Calculated properties

According to PBE+rVV10L, a (001)-oriented surface of Ti2Ag (space group I4/mmm) (slab thickness = 11.8 Å) has a N(E) within ~0.2 eV of EF of 1.579 states/eV per atom. According to PBE, a sheet of HfTiS2Se2 (space group P2/m) (3 layers) (remark: doubtful) has a N(E) within ~0.2 eV of EF of 0.114 states/eV per atom. At the r2SCAN level, a (100)-oriented surface of ordered NiGe0.5Si0.5 (space group P2_1) (slab thickness = 9.1 Å) shows a N(E) within ~0.2 eV of EF of 0.342 states/eV per atom. At the r2SCAN level, a (10-10)-oriented surface of Al2Cu (space group P-3m1) (slab thickness = 9.8 Å) (remark: doubtful) shows a N(E) within ~0.2 eV of EF of 0.330 states/eV per atom. At the BLYP level, a (001) film of TaC (about 11 Å thick, with Ti for the outermost Ta) shows a N(E) within ~0.2 eV of EF of 0.413 states/eV per atom. According to BLYP, L11 NiCu has a N(E) within ~0.2 eV of EF of 0.872 states/eV per atom, a Fermi-surface average of vF of 3.465 10⁵ m/s and a maximum spin magnetic moment on a single atom of 0.000 Bohr magnetons. At the rVV10 level, a (11-20)-oriented surface of WC-type niobium nitride (space group P-6m2) (slab thickness = 7.4 Å) shows a N(E) within ~0.2 eV of EF of 0.558 states/eV per atom. According to rSCAN, a (100) surface slab of TiGeSb (~7 Å thick, outermost Sb replaced by Bi) has a N(E) within ~0.2 eV of EF of 0.703 states/eV per atom. According to LDA, In2Ga2P3Bi (space group Cm) (remark: doubtful) has a N(E) within ~0.2 eV of EF of 0.082 states/eV per atom. At the LDA level, a (110)-oriented surface of fluorite-type scandium dihydride (space group Fm-3m) (slab thickness = 10.0 Å) shows a N(E) within ~0.2 eV of EF of 0.276 states/eV per atom. According to r2SCAN, the (100) surface of Ba3LaAs2 (space group Immm) (7.0 Å film) has a N(E) within ~0.2 eV of EF of 0.748 states/eV per atom. According to PBEsol, a (001) surface slab of ScAg2 (~14 Å thick, outermost Ag replaced by Cu) has a N(E) within ~0.2 eV of EF of 0.776 states/eV per atom. At the PBEsol level, the (110) surface of TaW (space group Cmme) (5.2 Å film) shows a N(E) within ~0.2 eV of EF of 1.220 states/eV per atom. At the r2SCAN level, a (111) film of Ta (about 13 Å thick) shows a N(E) within ~0.2 eV of EF of 1.247 states/eV per atom. According to r2SCAN, a (100)-oriented surface of Co3Al8 (space group C2/m) (slab thickness = 12.1 Å) has a N(E) within ~0.2 eV of EF of 0.339 states/eV per atom. At the r2SCAN+D3(BJ)-ATM level, a (10-10) film of MgIn5 (about 10 Å thick ({11-20} on the underlying hexagonal axes), with Al for the outermost In) (remark: doubtful) shows a N(E) within ~0.2 eV of EF of 0.415 states/eV per atom.